Simulation summary

compound & symmetry & case & functional & average nearest-neighbor distance [Å] & distance from cadmium to the closest atom in its first coordination shell [Å] & largest Cd–ligand distance in the first coordination shell [Å] \\
\hline
CdGd3O & R-3m & -3% uniaxial strain along [0001], other dimensions held & PBEsol & 2.553 & 3.314 & 3.368 \\